* (001) Al$_{2}$B$_{2}$Fe$_{3}$ surface [No. 10], outermost layer Al, subsurface Fe: r²SCAN work function 4.0 eV
* NbRh [P4/mmm], (100) surface, ending in Rh over Nb: r²SCAN work function 4.1 eV
* (100) CdNi$_{2}$Pr$_{2}$ surface [No. 127], outermost layer Pr, subsurface Ni: r²SCAN work function 2.7 eV
* (100) CrRh$_{2}$Se$_{4}$ surface [No. 12], outermost layer a half layer of Cr, subsurface 2 Se: r²SCAN work function 4.0 eV